Computed values

Within r²SCAN, Ca2Ir3Sn in R-3m, no. 166 is found to have a Fermi-level DOS projected onto Ca 3d orbitals (per eV per Ca atom) of 0.15, a Fermi-level DOS projected onto Ir 5d orbitals (per eV per Ir atom) of 0.99, a Fermi-level DOS projected onto Sn 5s orbitals (per eV per Sn atom) of 0.088 and a Fermi-level DOS projected onto Sn 5p orbitals (per eV per Sn atom) of 0.29.
Within r2SCAN+rVV10, Ba2IrZn in R3m is found to have a minimum Ir–Zn interatomic distance of 2.56 Å, a minimum Ba–Ir interatomic distance of 3.29 Å and a minimum Ba–Zn interatomic distance of 3.29 Å.
MgRh5Al4 in P4/mmm, no. 123 was studied in r²SCAN, where its formation energy equals -1.08 eV atom⁻¹.
Within r²SCAN, potassium hexafluoroiodate(V) (KIF6) in R-3, no. 148 is found to have a mean net atomic charge of K from Bader analysis of 0.93 e, a mean net atomic charge of I from Bader analysis of 3.10 e and a mean net atomic charge of F from Bader analysis of -0.67 e.